mBJ run on GeSi2O6 in C222, -1.6% biaxial strain in the (001) plane finished: effective mass of electrons = 0.66 m_0